optB86b-vdW on r2SCAN geometries run on W [Pm-3n], Na migration by the vacancy mechanism, on W's site, paired with a vacancy of W (remark: the same calculation in r2SCAN missed its lab check on differences between solutes) finished: activation energy of diffusion with equilibrium vacancies = 5.83 eV, activation energy of diffusion at a fixed vacancy concentration = 2.23 eV
RPBE on r2SCAN geometries run on titanium(IV) carbide (TiC) [Fm-3m], Sb diffusing by the vacancy mechanism, Ti-site species + V_Ti pair, chemical-potential range cut off by elemental precipitation or spontaneous vacancies, stability against other compounds not imposed (remark: the same calculation in r2SCAN missed its lab check; a lower path may be missing; diffusion in real samples may be far faster) finished: activation energy of diffusion with equilibrium vacancies (Ti-rich) = 7.36 eV, activation energy of diffusion with equilibrium vacancies (C-rich) = 6.86 eV
r²SCAN run on rhodium aluminide (RhAl) [Pm-3m], Ni diffusing by the vacancy mechanism, Rh-site species + V_Rh pair, chemical-potential range cut off by elemental precipitation or spontaneous vacancies, stability against other compounds not imposed (remark: this method missed its lab check; an upper bound; diffusion in real samples may be far faster) finished: activation energy of diffusion with equilibrium vacancies (Rh-rich) = 5.24 eV, activation energy of diffusion with equilibrium vacancies (Al-rich) = 3.45 eV
PBEsol on r2SCAN geometries run on gold dialuminide (AuAl2) [Fm-3m], Zr diffusing by the vacancy mechanism, Al-site species + V_Al pair, chemical-potential range cut off by elemental precipitation or spontaneous vacancies, stability against other compounds not imposed (remark: the same calculation in r2SCAN missed its lab check; diffusion in real samples may be far faster) finished: activation energy of diffusion with equilibrium vacancies (Au-rich) = 1.90 eV, activation energy of diffusion with equilibrium vacancies (Al-rich) = 2.58 eV
optB86b-vdW on r2SCAN geometries run on ZrB2 [P6/mmm], Au migration by the vacancy mechanism, on Zr's site, paired with a vacancy of Zr, rich limits set by the pure elements or spontaneous vacancies, ignoring other compounds (remark: the same calculation in r2SCAN missed its lab check; may not be converged with the cell's size; diffusion in real samples may be far faster) finished: activation energy of diffusion with equilibrium vacancies (Zr-rich) = 9.58 eV, activation energy of diffusion with equilibrium vacancies (B-rich) = 6.42 eV
PBEsol on r2SCAN geometries run on tantalum(III) nitride (TaN) [P-62m], Ag diffusing by the vacancy mechanism, Ta-site species + V_Ta pair, chemical-potential range cut off by elemental precipitation or spontaneous vacancies, stability against other compounds not imposed (remark: the same calculation in r2SCAN missed its lab check; may not be converged with the cell's size; diffusion in real samples may be far faster) finished: activation energy of diffusion with equilibrium vacancies (Ta-rich) = 7.13 eV, activation energy of diffusion with equilibrium vacancies (N-rich) = 4.44 eV
r²SCAN run on osmium (Os) [P6_3/mmc], La diffusing by the vacancy mechanism, substituting for Os, as a complex with a vacant Os site (remark: this method missed its lab check on differences between solutes; may not be converged with the cell's size) finished: activation energy of diffusion with equilibrium vacancies = 4.63 eV, activation energy of diffusion at a fixed vacancy concentration = 1.36 eV
r²SCAN run on hafnium diboride (HfB2) [P6/mmm], Mg diffusing by the vacancy mechanism, Hf-site species + V_Hf pair, chemical-potential range cut off by elemental precipitation or spontaneous vacancies, stability against other compounds not imposed (remark: this method missed its lab check; may not be converged with the cell's size; diffusion in real samples may be far faster) finished: activation energy of diffusion with equilibrium vacancies (Hf-rich) = 10.79 eV, activation energy of diffusion with equilibrium vacancies (B-rich) = 7.58 eV
RPBE on r2SCAN geometries run on trimolybdenum silicide (Mo3Si) [Pm-3n], Pd diffusing by the vacancy mechanism, Mo-site species + V_Mo pair, chemical-potential range cut off by elemental precipitation or spontaneous vacancies, stability against other compounds not imposed (remark: the same calculation in r2SCAN missed its lab check; an upper bound; diffusion in real samples may be far faster) finished: activation energy of diffusion with equilibrium vacancies (Mo-rich) = 3.78 eV, activation energy of diffusion with equilibrium vacancies (Si-rich) = 3.37 eV